First-principles data

Compound	Symmetry	Case	Theory	Remark	Result
NH4Rb4Mn2Cl9	I-4m2	(001) surface, against: CdTe	HSE06, as a correction to r2SCAN+rVV10	-	IP (HSE06) 6.09 eV; EA (HSE06) 0.87 eV
Cl₁₀Dy₆Pt	P-1	-	r2SCAN+rVV10	4f moments left out	magnetic moment 0.00 Bohr magnetons per atom
LiN₅Sc₂Ti₂	C2	-	hybrid DFT (HSE06)	-	cell volume per atom 10.1 Å³/atom
Mn₃Ni₃O₁₆V₄	R32	-	r2SCAN+U	-	cell volume per atom 11.3 Å³/atom
Ba₂In₃LaO₂Sc₄	I4/mmm	-	DFT (r2SCAN)	-	formation enthalpy -1.35 eV per atom
N3SO2F	Cc	-	hybrid DFT (HSE06)	-	computed smallest direct gap 6.13 eV
CaAc2ZrTe6	P21/c	(11-2) surface	r2SCAN+rVV10	-	ionization energy 5.09 eV
AgPb4V3O12	P63	(0001) surface	DFT (r2SCAN)	-	surface energy 0.41 J/m^2
TmCu3I3Cl3	P-31m	interstitial H	the study of a defect (r2SCAN+rVV10, against HSE06's band edges)	-	defect formation energy for a midgap Fermi level, minimized over the allowed atomic chemical potentials 1.03 eV; defect formation energy of interstitial hydrogen in the +1 charge state for EF at the top of the valence band 1.47 eV
BFe₂Ga₂Y	P4/mmm	-	DFT (r2SCAN)	-	max. atomic moment 2.04 Bohr magnetons; μ0M 0.00 T; Fermi-level spin polarization magnitude 0.00 %; energy change from FM to the most stable non-FM ordering -59 meV per magnetic atom
GeSiTe3	P-31m	-	r2SCAN+rVV10	-	formation enthalpy -0.07 eV per atom
Hf₂S₄Tl	P2₁/m	-	DFT (r2SCAN)	-	density 6.41 g cm⁻³; energy relative to competing phases 0 meV atom⁻¹; cohesive energy of the solid 5.36 eV per atom; D(EF) 0.34 per eV per atom